Calculated properties

[LAK on r²SCAN geometries] InGaZnO4 in the amorphous phase, O atom (bonded to 2 Ga and 1 Zn; 3.70 Å from the defect) at an O vacancy with one H 2.7 Å away (charge -1; as H on metal; the missing O was bonded to 1 In and 2 Zn; the metals nearest to the vacant site are Zn at 1.2 Å, Zn at 1.8 Å, In at 2.3 Å, Ga at 2.9 Å and Ga at 2.9 Å) (remark: such values missed their lab check; a learned potential made the glass; metals trap two of the electrons, and in HSE06 such forms are almost never as stable as charge +1): ¹⁷O NMR quadrupolar coupling parameter C_Q = 5.84 MHz
[r2SCAN meta-GGA] In2O3 in the amorphous phase, O atom (bonded to 4 In; 3.08 Å from the defect) at interstitial H (charge -1; as H on metal; nearest metals In at 1.9 Å, In at 2.1 Å, In at 2.9 Å, In at 3.3 Å and In at 3.4 Å) (remark: such values missed their lab check; a learned potential made the glass; usually not the lowest form at this charge): ¹⁷O NMR quadrupolar coupling parameter C_Q = -1.55 MHz, asymmetry parameter of the nuclear quadrupole interaction = 0.41
[HSE06 on r²SCAN geometries] amorphous In-Ga-Zn-O (In:Ga:Zn = 4:1:1), O atom (bonded to 2 In and 1 Zn; to 3 In and 1 Zn without the defect; 1.96 Å from the defect) at interstitial H (charge +1; as a hydroxyl; nearest metals Zn at 2.3 Å, Ga at 2.5 Å, In at 2.6 Å, In at 3.4 Å and In at 3.4 Å) (remark: such values missed their lab check; a learned potential made the glass; includes a lasting rearrangement of the glass): ¹⁷O NMR quadrupolar coupling parameter C_Q = 3.22 MHz
[LAK on r²SCAN geometries] amorphous In-Ga-Zn-O (In:Ga:Zn = 1:2:1), O atom (bonded to 1 In, 2 Ga and 1 Zn; 2.98 Å from the defect) at interstitial H (charge -1; as H on metal; nearest metals Ga at 1.5 Å, Ga at 2.6 Å, Ga at 2.8 Å, Ga at 3.4 Å and Zn at 3.4 Å) (remark: such values missed their lab check; a learned potential made the glass; usually not the lowest form at this charge; includes a lasting rearrangement of the glass; the sign means little, as η is near 1): ¹⁷O NMR quadrupolar coupling parameter C_Q = 2.34 MHz
[r2SCAN meta-GGA] amorphous In-Ga-Zn-O (In:Ga:Zn = 1:3:6), O atom (bonded to 1 In, 1 Ga and 1 Zn; 3.21 Å from the defect) at an O vacancy holding one H (charge +1; as H on metal; the missing O was bonded to 1 Ga and 2 Zn; nearest metals Zn at 1.8 Å, Ga at 1.8 Å, Ga at 2.8 Å, Zn at 2.9 Å and Zn at 3.4 Å) (remark: such values missed their lab check; a learned potential made the glass): ¹⁷O NMR quadrupolar coupling parameter C_Q = 4.90 MHz, asymmetry parameter of the nuclear quadrupole interaction = 0.71
[HSE06 on r²SCAN geometries] amorphous Ga-Zn-O with Ga:Zn = 1:5, O atom (bonded to 4 Zn; 2.58 Å from the defect) at interstitial H (charge -1; as a hydroxyl; nearest metals Zn at 2.4 Å, Zn at 2.5 Å, Zn at 2.6 Å, Zn at 2.6 Å and Zn at 2.8 Å) (remark: such values missed their lab check; a learned potential made the glass; it may ionize in a larger cell; metals trap two of the electrons, and in HSE06 such forms are almost never as stable as charge +1; includes a lasting rearrangement of the glass): ¹⁷O NMR quadrupolar coupling parameter C_Q = 1.64 MHz
[r2SCAN meta-GGA] amorphous In-Zn oxide (In:Zn = 2:1), O atom (bonded to 3 In and 1 Zn at 1.99 to 2.23 Å), defect-free, quenched sample 8 (remark: such values missed their lab check; a learned potential made the glass; the sign means little, as η is near 1): ¹⁷O NMR quadrupolar coupling parameter C_Q = -2.54 MHz, asymmetry parameter of the nuclear quadrupole interaction = 0.99
[r2SCAN meta-GGA] amorphous Ga-Zn-O with Ga:Zn = 1:1, O atom (bonded to 2 Ga and 1 Zn; 3.11 Å from the defect) at an O vacancy (charge 0; the missing O was bonded to 1 Ga and 2 Zn; nearest metals Ga at 1.5 Å, Zn at 1.8 Å, Zn at 2.1 Å, Ga at 2.8 Å and Ga at 3.3 Å) (remark: such values missed their lab check; a learned potential made the glass): ¹⁷O NMR quadrupolar coupling parameter C_Q = 4.97 MHz, asymmetry parameter of the nuclear quadrupole interaction = 0.72